## amorphous InGaZn4O7 capped with amorphous Al2O3, Zn atom (bonded to 3 O at 1.91 to 1.97 Å and 1 F at 2.07 Å; bonded to the added F; 1.5 Å into the amorphous InGaZn4O7 from the interface) at an O vacancy with added F (charge +1; 0.3 Å into the amorphous Al2O3 from the interface) in a stack
HSE06 hybrid DFT results
remark: one small model of the interface
IAO partial charge on Zn in the ground state: 1.50 e

## amorphous SiO2 on amorphous InGaZnO4, Zn atom (bonded to 4 O at 1.92 to 2.07 Å; 2.4 Å from the defect's centre; 6.1 Å into the amorphous InGaZnO4 from the other interface) at an O vacancy with added H (charge +3; 6.3 Å into the amorphous InGaZnO4 from the interface) in a stack
HSE06 hybrid DFT results
remark: one small model of the interface; includes a wider rearrangement of the stack; an unsure alignment; atoms move off their sites; the passivant doesn't stay bonded at the defect
IAO partial charge on Zn in the ground state: 1.51 e